Ba₄CaTe₅ (I4/mmm, tetragonal), +0.8% biaxial strain in the (110) plane | HSE06 | lowest optical phonon at the zone centre (negative if imaginary): 26.78 cm⁻¹
Ta₂O₅ (Cmmm, orthorhombic), +3.6% shear strain between [100] and [010] | GGA-PBEsol | lowest optical phonon at the zone centre (negative if imaginary): 16.99 cm⁻¹ | mean lattice thermal conductivity at 300 K: 12.52 W/(m K) | mean lattice thermal conductivity at 300 K with a single isotope of each element: 12.52 W/(m K) [measured: Ta2O5 (phase not stated): thermal conductivity 0.2 W/(m K) (thin film coating, photothermal displacement)]
LiHg₂TlTe₂Se₂ (C2, monoclinic) | MACE-MPA-0 (machine-learned potential) | lowest optical phonon at the zone centre (negative if imaginary): 20.73 cm⁻¹
TiRu2NiAl2 (Cmmm), on the lattice of TiRu2RhAl2 | HSE06 | lowest optical phonon at the zone centre (negative if imaginary): 162.6 cm⁻¹
Sn3MgO4 (Amm2), +4.5% shear strain between [010] and [100] | r2SCAN+rVV10 | lowest optical phonon at the zone centre (negative if imaginary): 84.04 cm⁻¹
NaMnCl3 (R-3) | MACE-MPA-0 (machine-learned potential) | lowest optical phonon at the zone centre (negative if imaginary): 69.54 cm⁻¹
LiAlO₂ (I4̄2d, tetragonal), on the lattice of LiGaO2 | r2SCAN+D3(BJ) | lowest optical phonon at the zone centre (negative if imaginary): 290.3 cm⁻¹ | mean electronic relative permittivity: 2.671 | long-wavelength refractive index (mean over directions): 1.634 | birefringence (extraordinary less ordinary index): 0.019 [measured: unstrained LiAlO2 (phase not stated): refractive index 1.6038 (at 589 nm, least principal value)]
ScRhPt₂ (P4/mmm, tetragonal), +2% uniaxial strain along [100], other dimensions held | PET-OMat-S (machine-learned potential) | lowest optical phonon at the zone centre (negative if imaginary): 112.9 cm⁻¹